Calculated properties

D024 Pt3Zr, substitutional hafnium on the zirconium site (Hf_Zr) (site 2 of 2), 1/8 substitution by PET-OMat-S (machine-learned potential) => substitution energy -0.17 eV
Heusler GaCo2Fe, substitutional platinum on the iron site (Pt_Fe), 1/8 substitution by PET-OMat-S (machine-learned potential) => substitution energy 0.61 eV